- cubic GaAs(111)A with a cubic CeO2(111) overlayer, fit 3: r2SCAN+rVV10 with HSE06 band edges barrier height for holes going from CeO2 to GaAs -2.64 eV, barrier height for electrons going from GaAs to CeO2 -0.467 eV
- monoclinic BiVO4(010) with a rock-salt TbN(100) overlayer: r2SCAN+rVV10 with HSE06 band edges (remark: 4f levels left out) barrier height for holes going from TbN to BiVO4 2.45 eV, barrier height for electrons going from BiVO4 to TbN 0.0388 eV
- tetragonal CuInSe2(110) with a rock-salt KI(110) overlayer: r2SCAN+rVV10 with HSE06 band edges barrier height for holes going from KI to CuInSe2 -1.69 eV, barrier height for electrons going from CuInSe2 to KI 2.28 eV
- Pm-3m KMgF3(100) on F-43m GaAs(100): r2SCAN+rVV10 with HSE06 band edges barrier height for holes going from KMgF3 to GaAs -5.16 eV, barrier height for electrons going from GaAs to KMgF3 3.33 eV
- cubic GaSb(100) with a trigonal BaZnO2(01-12) overlayer: r2SCAN+rVV10 with HSE06 band edges barrier height for holes going from BaZnO2 to GaSb -3.05 eV, barrier height for electrons going from GaSb to BaZnO2 0.313 eV
- hexagonal AgCoO2(0001) with a rhombohedral AlF3(10-11) overlayer: r2SCAN+rVV10 with HSE06 band edges barrier height for holes going from AlF3 to AgCoO2 -5.83 eV, barrier height for electrons going from AgCoO2 to AlF3 2.12 eV
- rhombohedral Al2O3(01-12) with an ε-ZnO2H2(001) overlayer: r2SCAN+rVV10 with HSE06 band edges barrier height for holes going from ZnO2H2 to Al2O3 -0.327 eV, barrier height for electrons going from Al2O3 to ZnO2H2 -3.60 eV
- hexagonal CuAlO2(10-10) with a monoclinic ZrSe3(001) overlayer: r2SCAN+rVV10 with HSE06 band edges barrier height for holes going from ZrSe3 to CuAlO2 0.209 eV, barrier height for electrons going from CuAlO2 to ZrSe3 -2.35 eV
- rhombohedral KLaS2(0001) with a cubic PbSe(100) overlayer, fit 3: r2SCAN+rVV10 with HSE06 band edges barrier height for holes going from PbSe to KLaS2 -0.466 eV, barrier height for electrons going from KLaS2 to PbSe -3.60 eV
- CaFe2O4-type SrY2O4(001) with a cubic ZnSe(110) overlayer: r2SCAN+rVV10 with HSE06 band edges barrier height for holes going from ZnSe to SrY2O4 1.49 eV, barrier height for electrons going from SrY2O4 to ZnSe -1.47 eV
- P63/m LaBr3(10-10) on P42/mnm TiO2(101): r2SCAN+rVV10 with HSE06 band edges barrier height for holes going from LaBr3 to TiO2 0.318 eV, barrier height for electrons going from TiO2 to LaBr3 1.35 eV
- Fm-3m KI(100) on Fm-3m RbI(100): r2SCAN+rVV10 with HSE06 band edges barrier height for holes going from KI to RbI 0.221 eV, barrier height for electrons going from RbI to KI 0.326 eV